Calculated properties

According to DFT (PBEsol), a neutral germanium-on-palladium antisite defect (site 3 of 3) in RuPd5GeSi2 in Amm2 (36-atom host supercell, chemical potentials taken from the elemental phases) has an E_form of 0.3 eV.
At the HSE06 hybrid DFT level, a neutral Ge vacancy (site 1 of 2) in ZrTiGe4O12 in C2 (36-atom cell, from the pure elements) (remark: doubtful: it includes the strain energy of another functional's geometry) shows an E_form of 10.2 eV.
According to HSE06 hybrid DFT, a neutral vanadium vacancy (site 1 of 5) in V14MoIr in P4/mmm (32-atom host supercell, chemical potentials taken from the elemental phases) (remark: doubtful: it includes the strain energy of another functional's geometry) has an E_form of 3.2 eV.
At the r2SCAN meta-GGA level, a neutral carbon vacancy (site 4 of 4) in Ti3W3Al2C4 in P3m1 (48-atom host supercell, chemical potentials taken from the elemental phases) shows an E_form of 2.4 eV.
At the MACE-MPA-0 (machine-learned potential) level, a neutral potassium vacancy in K2VBr6 in Fm-3m (36-atom host supercell, chemical potentials taken from the elemental phases) shows an E_form of 3.6 eV.
At the AM05 level, a neutral As-on-P antisite (site 2 of 3) in Al6P3As2Sb in Cm (72-atom cell, from the pure elements) (remark: doubtful: it includes the strain energy of another functional's geometry) shows an E_form of 0.2 eV.
According to vdW-DF2, a neutral In vacancy (site 2 of 2) in Sc3In2Al3N8 in P2/m (32-atom cell, from the pure elements) (remark: doubtful: it includes the strain energy of another functional's geometry) has an E_form of 2.2 eV.
At the r2SCAN meta-GGA level, a neutral nickel vacancy (next to 6 Au and 6 Ni) in Ni7Au2 in P-31m (27-atom simulation cell, Au-rich chemical potentials) shows an E_form of 0.6 eV.